Simulation summary

La3Al2RhO9 (P-3m1)
functional: r2SCAN
volume: 11.3 Å³/atom

Ag2AsPSe4 (P1)
functional: r²SCAN+rVV10
mean Bader basin volume (Ag): 23.3 Å³
mean Bader basin volume (As): 23.0 Å³
mean Bader basin volume (P): 21.8 Å³
mean Bader basin volume (Se): 28.3 Å³

Cu2PdSn (Pmmn)
functional: r2SCAN
unscreened plasma energy of free electrons: 7.09 eV
least unscreened plasma energy over polarisations: 6.32 eV
lowest plasmon: 14.09 eV
plasmonic quality −ε1/ε2 at 633 nm: 1.3
sunlight absorbed by an opaque piece: 30 %
daylight through a 10 nm film: 50 %

SrMgIr2Si (P4/nmm)
functional: r2SCAN
interband ε2 (3 eV): 12
interband ε2 (5 eV): 5.2

Y2Co2Al (C2/c)
functional: r2SCAN
shear modulus: 33.2 GPa
Young's modulus: 87.8 GPa
Poisson ratio: 0.32
density: 5.71 g/cm³
hydrostatic bulk modulus: 81.9 GPa
universal anisotropy index: 0.22

ZrFeSi (Pnma)
functional: r²SCAN + spin-orbit coupling
magnetic anisotropy constant: 0.37 MJ/m³
magnetic anisotropy energy: 0.11 meV per magnetic atom
magnetic anisotropy field: 1.8 T
magnetic hardness parameter: 1.33
bound on the energy product: 52 kJ/m³
spin magnetisation: 0.51 T

Cs2CaIBr3 (Immm)
functional: r²SCAN+rVV10
calculated least direct gap with spin-orbit coupling: 4.61 eV

K4HfSe4 (P42/nmc)
functional: r²SCAN+rVV10
mean Bader basin volume (K): 23.5 Å³
mean Bader basin volume (Hf): 15.4 Å³
mean Bader basin volume (Se): 48.9 Å³